Calculated properties

## reaction Ru(cymene)(chd)(g) + 16 O2(g) → Ru(s) + 16 CO2(g) + 11 H2(g), chd: 1,3-cyclohexadiene, cymene: p-cymene
ωB97M(2) with measured sublimation enthalpies results
remark: the same calculation in ωB97M-V missed its lab check
heat of reaction at 298 K (ΔH): -64.87 eV

## reaction MoO2F2(g) + 3 SiH4(g) → Mo(s) + SiF2(g) + 2 SiH3OH(g) + 2 H2(g)
ωB97M-V with measured sublimation enthalpies results
remark: this method missed its lab check
heat of reaction at 298 K (ΔH): -3.78 eV